Compound  Case  Theory  Smallest Cl-W spacing around the Cl solute [Å]  Bader charge of the chlorine solute [e]  Voronoi volume VV of solute Cl [Å^3]
Cl at the Σ17 (530)[001] symmetric tilt grain boundary in bcc W  most stable site, one solute atom per 0.88 nm²  r2SCAN  2.37  -0.85  16.8